DFT results

ScAlO3 (scandium orthoaluminate) (space group R3c) by DFT (PBE) -> static relative permittivity 16.1
NiCuAl (space group P3m1), neutral Al antisite on the Ni site, 27-atom supercell, elemental reference states by DFT (PBEsol) (remark: doubtful: it includes the strain energy of another functional's geometry) -> formation energy E_f -0.66 eV
Fe2GeSi (space group P2_1) by MACE-MPA-0 (machine-learned potential) -> modulus of rigidity (Hill average) 103.4 GPa, E_Hill 253.8 GPa, Poisson's ratio (Voigt–Reuss–Hill average) 0.227, speed of sound (longitudinal, polycrystalline) 6.240 km s⁻¹, transverse elastic wave velocity in the polycrystal 3.708 km s⁻¹, Debye temperature Θ_D from the average sound velocity 538.1 K
alpha-elemental thallium, Pb on a lattice site, 1-in-36 doping, with -1% equibiaxial strain parallel to (0001) by DFT (PBE) -> average DOS within approximately ±0.4 eV of the Fermi level 0.458 states/eV per atom
SrCa3Hg2Sn2 (space group P-4m2), neutral Ca-on-Hg antisite, 32-atom cell by DFT (PBE) -> mean outward relaxation of the nearest neighbours around the defect 0.031 angstrom, maximum change in position of a host atom 0.189 angstrom
HfNF (space group F-43m), (110) surface, 12.7 Å film by AM05 -> E_vac − E_CBM 1.46 eV
MgH2O2, Li substituting for Mg in a sheet, 1-in-7 replacement by WC (remark: doubtful: it includes the strain energy of another functional's geometry) -> energy of substitution 4.37 eV
VO2 (vanadium(IV) oxide), (100) surface slab, thickness ~11 Å, S replacing the outermost O atoms by DFT (PBEsol) -> E_vac − E_F 5.80 eV
Ag3CuI4 (space group P-43m) by hybrid DFT (HSE06) -> theoretical largest gap near E_F 2.446 eV, theoretical E_gap (HOMO-LUMO) 2.446 eV
HfZr3O8 (space group Amm2), neutral O vacancy defect (site 1 of 6), calculated in a cell of 24 atoms by DFT (PBEsol) -> theoretical largest gap near E_F 2.779 eV, theoretical E_gap (HOMO-LUMO) 1.027 eV
MoWO6 (space group P4mm), neutral W vacancy defect, calculated in a cell of 32 atoms by DFT (PBE) -> mean outward relaxation of the nearest neighbours around the defect -0.005 angstrom, maximum change in position of a host atom 0.283 angstrom
vacancy-ordered double perovskite cesium hexachloroplatinate(IV) (space group Fm-3m), neutral Cs vacancy defect, calculated in a cell of 36 atoms by DFT (PBEsol) -> maximum spin magnetic moment on a single atom 0.088 μB
Si5C3, atomically thin sheet by DFT (PBE) -> ionization potential 4.84 eV
BaCaPt3O8 (space group R3m) by DFT (LDA) -> speed of sound (longitudinal, polycrystalline) 4.682 km s⁻¹, transverse elastic wave velocity in the polycrystal 2.148 km s⁻¹, Debye temperature Θ_D from the average sound velocity 299.4 K
rutile-type zirconium(IV) oxide by DFT (PBEsol) -> cell parameter a 4.851 angstrom, cell length c 3.240 angstrom
YbMg2Sb2 (space group P-3m1) by MACE-MPA-0+D3(BJ) (machine-learned potential) -> formation enthalpy -0.71 eV atom⁻¹